Calculated properties

formula & case & theory & result \\
\hline
Si-substituted Pca2₁ HfO2, 6.25% of cation sites & zero stress, one Hf30Si2O64 SQS supercell, best unconstrained minimum-energy path found for switching 32 f.u. & r²SCAN+rVV10 & volume per cation site (at the transition state) 32.85 Å³; theoretical band gap (at the transition state) 4.89 eV \\
rs-GaN with 33.3 cation% Lu & σ = 0, single SQS configuration, Ga32Lu16N48 & r²SCAN+rVV10 & volume per cation site 22.18 Å³ \\
wurtzite GaN:Hf with 12.5% cation-site substitution and 4.17% of cation sites vacant for charge compensation & zero stress, one Ga40Hf6N48 SQS supercell, best unconstrained minimum-energy path found for switching 48 f.u. & r²SCAN+rVV10 & volume per cation site (at the transition state) 23.81 Å³; c/a ratio (at the transition state) 1.617; theoretical band gap (at the transition state) 1.93 eV \\
wurtzite-type Al0.75Sc0.25N with charge-balanced vacancy concentrations of 2.08% on the cation sublattice and 2.08% on the N sublattice & σ = 0, single SQS configuration, Al35Sc12N47 & r²SCAN+rVV10 & volume per cation site 22.47 Å³; c/a ratio 1.535; mean internal parameter u 0.4014 \\
indium-doped GaN, hexagonal BN-like polymorph with planarity enforced, 33.3% cation-site doping & +3% biaxial strain relative to the wurtzite phase's (0001) plane, one Ga32In16N48 SQS cell & r²SCAN+rVV10 & volume per cation site 24.62 Å³; c/a ratio 1.454; mean in-plane stress (positive if tensile) -4.4 GPa \\
magnesium and titanium co-doped zinc blende GaN, 12.5 at.% Mg and 12.5 at.% Ti on the cation sublattice & σ = 0, single SQS configuration, Ga36Mg6Ti6N48 & r²SCAN+rVV10 & volume per cation site 23.18 Å³ \\
monoclinic (P21/c) Hf0.5Zr0.5O2 with Mg on 3.12% of the cation sites and compensating vacancies on 1.56% of the O sites & clamped to the polar phase's (111) plane at +1% biaxial strain, in its own lowest orientation, one quasi-random Zr16Hf15MgO63 cell & r²SCAN+rVV10 & volume per cation site 33.12 Å³; mean in-plane stress (positive if tensile) -4.9 GPa \\
wurtzite-structure AlN with 16.7% of its cation sites occupied by Cr & σ = 0, single SQS configuration, Al40Cr8N48 & r²SCAN+rVV10 & volume per cation site 21.10 Å³; c/a ratio 1.573; mean internal parameter u 0.3864; net spin moment of the cell (from a start with parallel spins) 24 μB \\